Ag2GaBSe4 (I-4) / r2SCAN / rms displacement along one axis at 0 K (Ag): 0.054 Å / rms displacement along one axis at 0 K (Ga): 0.044 Å / rms displacement along one axis at 0 K (B): 0.061 Å / rms displacement along one axis at 0 K (Se): 0.043 Å